{"formula": "triclinic FFeNaO₄S", "sg": "No. 2", "xc": "mBEEF", "maximum site-projected spin moment [μ_B]": 3.688}
{"formula": "MoRh2Cu", "sg": "I4/mmm", "xc": "SevenNet-l3i5 (machine-learned potential)", "shear modulus (VRH average) [GPa]": 51.35, "E_VRH [GPa]": 142.1, "elastic constant C11 [GPa]": 224.1, "elastic constant C12 [GPa]": 171.9, "elastic constant C13 [GPa]": 200.1, "elastic constant C33 [GPa]": 275.0}
{"formula": "ZrTiSe3Te", "sg": "P3m1", "case": "neutral Te-on-Ti antisite, 54-atom cell", "xc": "r2SCAN+D3(BJ)", "mean outward NN displacement Δr around the defect [Å]": 0.171, "max. displacement of host atoms [Å]": 0.236}
{"formula": "SrAg2BiF8", "sg": "P-1", "case": "neutral Ag vacancy, 36-atom cell", "xc": "r2SCAN+SOC", "remark": "doubtful: the average over energy may be far from the value at the Fermi level itself, and can even change the other way", "density of electronic states g(E) within roughly 0.4 eV on either side of the Fermi level [states/eV per atom]": 0.406}
{"formula": "monoclinic Au₄CuPd₃ (010) surface", "sg": "No. 12", "case": "4.0 Å film", "xc": "HSE06", "density of electronic states g(E) within roughly 0.2 eV on either side of the Fermi level [states/eV per atom]": 0.425}
{"formula": "V2O3", "sg": "C2/m", "case": "(100) surface, 19.9 Å film", "measured": "V2O3 (R-3c): work function 4.9 eV (average for clean surface)", "xc": "HSE06", "electron work function [eV]": 5.07}
{"formula": "La10Ge3As3", "sg": "P-62m", "case": "Pb substituting for Ge, 1 in 6", "xc": "r2SCAN+rVV10+SOC", "density of electronic states g(E) within roughly 0.4 eV on either side of the Fermi level [states/eV per atom]": 0.907}
{"formula": "monoclinic As₆Ga₅In₂P", "sg": "No. 8", "case": "Ge_As (site 1 of 6), 1 in 18", "xc": "r2SCAN", "remark": "doubtful", "calculated maximum gap around the Fermi energy [eV]": 0.333}
{"formula": "face-centered cubic Rh", "case": "Rhᵢ×, 27-atom cell", "xc": "r2SCAN", "max. displacement of host atoms [Å]": 0.369}
{"formula": "In5P4Sb", "sg": "Imm2", "case": "(100) surface, 8.5 Å film", "xc": "PBEsol", "ionization potential (IP) [eV]": 5.08}
{"formula": "orthorhombic MoPt₅", "sg": "No. 65", "xc": "r2SCAN", "density of electronic states g(E) within roughly 0.2 eV on either side of the Fermi level [states/eV per atom]": 1.050}
{"formula": "monoclinic AlAs₄Ga₆Sb₃", "sg": "No. 8", "case": "Ga_As× (site 1 of 4), 42-atom cell, from the pure elements", "xc": "r2SCAN+D3(BJ)", "remark": "doubtful: it includes the strain energy of another functional's geometry", "E_f [eV]": 1.98}
{"formula": "rhombohedral MgSn₂", "sg": "No. 155", "xc": "PBEsol", "cell length a [Å]": 5.680, "length of lattice vector c [Å]": 15.83}
{"formula": "CaAuCuGe2", "sg": "I-4m2", "xc": "PBEsol", "formation energy [eV per atom]": -0.44}
{"formula": "hexagonal N₄NbTaV₂", "sg": "No. 187", "case": "C_N (next to 3 Ta and 3 V), 1 in 16", "xc": "PBEsol", "density of electronic states g(E) within roughly 0.4 eV on either side of the Fermi level [states/eV per atom]": 0.353}
{"formula": "cubic C₆Cs₂FeN₆Ni", "sg": "No. 225", "case": "N_C×, 32-atom cell, from the pure elements", "xc": "PBEsol", "E_f [eV]": 0.58}
{"formula": "hexagonal N₃ZnZr₄", "sg": "No. 194", "case": "Ni_Zn, 1 in 6", "xc": "PBEsol", "energy of substitution [eV]": 0.73}
{"formula": "monoclinic Hf₂S₉SeSn₃", "sg": "No. 8", "xc": "r2SCAN+D3(BJ)", "effective mass of electrons [m₀]": 0.57}
{"formula": "cubic N₂W", "sg": "No. 227", "case": "Nb_W, 1 in 8", "xc": "WC", "remark": "doubtful", "total spin magnetic moment of the cell [μ_B]": 0.001, "maximum site-projected spin moment [μ_B]": 0.000}
{"formula": "BaSr", "case": "thin (001)-oriented layer, about 10 Å thick, with Cs for the outermost Ba", "xc": "PBEsol", "electron work function [eV]": 2.17}
{"formula": "triclinic Ba₉In₄N", "sg": "No. 2", "case": "Zn_In, 1 in 8", "xc": "HSE06", "density of electronic states g(E) within roughly 0.4 eV on either side of the Fermi level [states/eV per atom]": 0.833}
{"formula": "orthorhombic Co₃Mn₄Ru", "sg": "No. 47", "case": "Zn_Co (site 1 of 2), 1 in 12", "xc": "PBEsol", "density of electronic states g(E) within roughly 0.4 eV on either side of the Fermi level [states/eV per atom]": 0.899, "spin polarisation in the vicinity of the Fermi level [%]": 65.94, "total spin magnetic moment of the cell [μ_B]": 58.86, "maximum site-projected spin moment [μ_B]": 2.775}
{"formula": "tetragonal As₂Au₄Sr", "sg": "No. 136", "case": "Au_As×, 28-atom cell, from the pure elements", "xc": "r2SCAN+D3(BJ)-ATM", "E_f [eV]": 0.05}
{"formula": "MnGeSe4", "sg": "P2/m", "xc": "HSE06", "remark": "doubtful: it includes the strain energy of another functional's geometry", "formation energy [eV per atom]": -0.31}
{"formula": "monoclinic Cu₄Hf₂Ni₃", "sg": "No. 12", "xc": "r2SCAN", "cell length a [Å]": 4.736, "b [Å]": 8.166, "length of lattice vector c [Å]": 6.287}
{"formula": "monoclinic MoTa₃W (001) surface", "sg": "No. 12", "case": "11.1 Å film", "xc": "BEEF-vdW", "density of electronic states g(E) within roughly 0.2 eV on either side of the Fermi level [states/eV per atom]": 0.896}
{"formula": "orthorhombic Bi₃Te₄", "sg": "No. 65", "xc": "MVS", "density of electronic states g(E) within roughly 0.4 eV on either side of the Fermi level [states/eV per atom]": 0.384}
{"formula": "tetragonal AuCo₂V₂ (100) surface", "sg": "No. 127", "case": "6.8 Å film", "xc": "PBEsol", "mean NN distance [Å]": 2.413, "separation of the film's two opposite outermost atomic planes [Å]": 5.318, "minimum interatomic distance [Å]": 2.325}
{"formula": "trigonal CaPPt", "sg": "No. 164", "case": "Vac_Pt×, 54-atom cell, from the pure elements", "xc": "HSE06", "remark": "doubtful: it includes the strain energy of another functional's geometry", "E_f [eV]": 1.89}
{"formula": "tetragonal Al₂Ga₃N₈Sc₃", "sg": "No. 81", "case": "Vac_Al× (site 1 of 2), 32-atom cell", "xc": "r2SCAN", "total spin magnetic moment of the cell [μ_B]": 1, "maximum site-projected spin moment [μ_B]": 0.190}
{"formula": "tetragonal AuLa₂LiO₂Te₂", "sg": "No. 115", "xc": "HSE06", "calculated maximum gap around the Fermi energy [eV]": 2.071, "calculated energy of the lowest unoccupied state relative to the highest occupied state [eV]": 2.071}
{"formula": "cubic FeMgPtRh (110) surface", "sg": "No. 216", "case": "6.4 Å film", "xc": "PBEsol+DMFT", "largest paramagnetic-state d-shell local moment at long times [μ_B]": 2.952, "maximum short-time (τ = 0) d-shell moment [μ_B]": 3.088}